Computed values

Crystal	Case	Theory	Remark	Energy change on moving the solute from an interstitial site in bulk Cu to the most stable segregation site [eV]
N at the fcc Cu Σ13 (510)[001] symmetric tilt boundary	areal solute density 1/0.98 nm⁻²	PBEsol	the same calculation in r2SCAN missed its lab check	-1.03